Simulation summary

the β-nickel monoaluminide (110) surface (10.2 Å thick) was studied in GGA-PBE, where its mean distance to the nearest neighbour equals 2.466 Å, its distance between the film's outermost nuclei equals 8.320 Å and its shortest distance between two atoms equals 2.423 Å.
The (100) surface of RuO2 (space group P42/mnm) (4.5 Å film) was studied in r²SCAN, where its work function equals 5.53 eV. As measured, RuO2 (P42/mnm) has a work function of 4.9 eV.
Within GGA-PBE, the B2 iron monoaluminide (110) surface (6.1 Å thick) is found to have a mean distance to the nearest neighbour of 2.486 Å, a distance between the film's outermost nuclei of 4.352 Å and a shortest distance between two atoms of 2.472 Å.
Within WC, the ordered TiGe0.5Si1.5 (001) surface (space group P2/c) (8.6 Å thick) is found to have a density of states within about 0.2 eV of the Fermi level of 0.701 states/eV per atom.